Crystal & System & Functional & Remark & Decimal logarithm of the rate constant for surmounting the barrier (s⁻¹) at T = 25 °C & Decimal logarithm of the rate constant for surmounting the barrier (s⁻¹) at T = 250 °C & Decimal logarithm of the rate constant for surmounting the barrier (s⁻¹) at T = 600 °C \\
\hline
Ir(111) with a terrace O coverage of 1.0 nm⁻² & etch step *IrO2 + *O → IrO3(g) (the Ir is an adatom, and takes O from the terrace), 1.02 nm² supercell & transition-state theory on rev-vdW-DF2//r2SCAN+rVV10 & not checked against measurements; a higher saddle may lie on the way; the products lie above the transition state & -4.2 & 3.1 & 7.0 \\